Simulation summary

With transition-state theory on r²SCAN+rVV10 (no better than guessing on published processes), we obtain for the initial uptake of tetrakis(ethylmethylamido)hafnium after the inhibitor butanethiol (100 Pa; a full layer wherever it stays) on clean Cu(111) surface versus an a-SiO2 surface with 4.1 OH groups per nm² (at 10 Pa precursor) (remark: this method missed its lab check on sticking probabilities; first steps on ideal surfaces, not a film's selectivity; one patch of a glass that a learned potential made; the limits are for a further step that takes 1 s or no time; the slab has a lower form; this approach missed its lab check on selectivity; uptake on Cu(111) is rough; uptake on SiO2 may be too high) a lower bound on log10(r_uptake on Cu(111) / r_uptake on SiO2) at 150 °C of -41.6, a lower bound on log10(r_uptake on Cu(111) / r_uptake on SiO2) at 250 °C of -35.2, an upper bound on log10 of the uptake-rate ratio, Cu(111) to SiO2, at 150 °C of -33.9 and an upper bound on log10 of the uptake-rate ratio, Cu(111) to SiO2, at 250 °C of -29.0.